First-principles data

## La2YPt2 in P4/mbm
r2SCAN meta-GGA results
interband ε$_2$ at 0.5 eV: 86
interband ε$_2$ at 0.75 eV: 52
interband ε$_2$ at 1 eV: 40
interband ε$_2$ at 1.25 eV: 36
interband ε$_2$ at 1.5 eV: 24
interband ε$_2$ at 2 eV: 13

## A15 AuZr$_3$
r2SCAN meta-GGA results
interband ε$_2$ at 0.5 eV: 68
interband ε$_2$ at 0.75 eV: 47
interband ε$_2$ at 1 eV: 59
interband ε$_2$ at 1.25 eV: 44
interband ε$_2$ at 1.5 eV: 43
interband ε$_2$ at 2 eV: 24